We ran DFT-PBEsol on LaSH [P-6m2] (remark: without LO-TO splitting) and found that its ω_max(Γ) is 1132 cm⁻¹.